First-principles data

According to r2SCAN+rVV10, vanadium incorporated on the Se sublattice (site 2 of 2) in γ-GaSe in R3m, rhombohedral (sublattice concentration 1/14) (remark: doubtful) has a substitution energy of 4.09 eV.

At the AM05 level, the Sb_{Mg} defect in MgLaNO in Pca21, orthorhombic (sublattice concentration 1/8) (remark: doubtful: it includes the strain energy of another functional's geometry) shows a substitution energy of 4.68 eV.

According to MS0, Ca substituting for Ba (4-fold site) in Ba3YSb3 in C2/c (1 in 12) (remark: doubtful: it includes the strain energy of another functional's geometry) has a substitution energy of 0.43 eV.

According to DFT-HSE06, the Ge_{Si} defect in beryllium hafnium silicide BeHfSi in P63/mmc, hexagonal (sublattice concentration 1/24) has a substitution energy of 0.31 eV.

According to DFT-PBEsol, the O_{C} defect (site 1 of 3) in Ti3MoC3N in R3m, rhombohedral (sublattice concentration 1/12) has a substitution energy of -3.23 eV.

At the DFT-HSE06 level, the Br_{Cl} defect in RbGeF2Cl in P21/m, monoclinic (sublattice concentration 1/6) (remark: doubtful: it includes the strain energy of another functional's geometry) shows a substitution energy of 0.37 eV.

At the PET-OMat-S (machine-learned potential) level, the Sn_{As} defect (site 3 of 3) in gallium aluminum arsenide Ga2AlAs3 in Cc, monoclinic (sublattice concentration 1/24) shows a substitution energy of 1.55 eV.

According to r2SCAN+rVV10, the Cr_{Ir} defect in scandium iridium oxide Sc2Ir2O7 in Fd-3m, cubic (sublattice concentration 1/8) (remark: doubtful: it includes the strain energy of another functional's geometry) has a substitution energy of -4.38 eV.

At the MS-B86bl level, the Ba_{Sr} defect in strontium platinum phosphide SrPt3P in C2/m, monoclinic (sublattice concentration 1/6) (remark: doubtful: it includes the strain energy of another functional's geometry) shows a substitution energy of 0.34 eV.

At the r2SCAN+SOC level, the Hf_{Y} defect in CaYIn6 intermetallic in P4/mmm, tetragonal (sublattice concentration 1/4) (remark: doubtful: it includes the strain energy of another functional's geometry) shows a substitution energy of 1.61 eV.

At the DFT-PBEsol level, the Cu_{V} defect (site 1 of 3) in vanadium sulfide V5S8 in C2/m, monoclinic (sublattice concentration 1/10) shows a substitution energy of 2.20 eV.

According to DFT (LDA), the Ge_{Sn} defect (site 1 of 3) in zinc aluminum tin nitride Zn3Al2Sn3N8 in Pm, monoclinic (sublattice concentration 1/6) (remark: doubtful: it includes the strain energy of another functional's geometry) has a substitution energy of -1.16 eV.

At the OFR2 level, the Ni_{Co} defect in cobalt palladium phosphide CoPdP in P4/nmm, tetragonal (sublattice concentration 1/8) (remark: doubtful: it includes the strain energy of another functional's geometry) shows a substitution energy of 0.38 eV.

At the DFT-HSE06 level, the Ga_{In} defect (next to 4 P) in In3Al3P5Sb in Pm, monoclinic (sublattice concentration 1/6) (remark: doubtful: it includes the strain energy of another functional's geometry) shows a substitution energy of -0.18 eV.

At the r2SCAN+rVV10 level, Co substituting for W in tetragonal WO3 in P4/ncc (1 in 8) shows a substitution energy of 9.08 eV.

At the DFT-PBEsol level, Si substituting for S in zinc-blende ZnS in F-43m (1 in 16) shows a substitution energy of 4.69 eV.